First-principles data

Compound & Symmetry & Method & Remark & Enthalpy of mixing ΔH_mix from the C2/m end members Y₄Te₃S₄ and Y₄Te₃Se₄ [meV atom⁻¹] \\
\hline
Y₄Te₃Se₃S & #5 & TM & doubtful: the cell and its end members may not have kept one structure & 6.721 \\
Y₄Te₃SeS₃ & #5 & DFT (PBEsol) & doubtful: the cell and its end members may not have kept one structure & 3.577 \\